First-principles data

Formula	Space group	Method	Formation energy [eV per atom]
BaAuZn3	I4mm, no. 107	optB86b-vdW	-0.38
Y2Rh2Sb	Immm, no. 71	PBEsol	-0.91
SrAg2GaGe	Imm2, no. 44	HSE06	-0.32
AgNi2Ga	P4/mmm, no. 123	LDA	-0.16
Ti2Pd2Ni2InAl	P-4m2	r2SCAN	-0.57
Mg2HgZnTe2S2	Fmm2, no. 42	MACE-MPA-0 (machine-learned potential)	-0.74
PbZn4Se3Te2	R3m	N12	-0.43
Mg2NiAu4	I4/mmm	TM	-0.23